Calculations on trigonal WTiSTe3 (P-3m1) with rev-vdW-DF2 yield a crystallographic density Dx of 7.350 g/cm³, an avg. NN distance rNN of 2.643 Å, a cell length a of 3.533 Å, a cell parameter along the c axis of 27.03 Å and an average distance from the Ti site to its 6 nearest neighbors of 2.619 Å.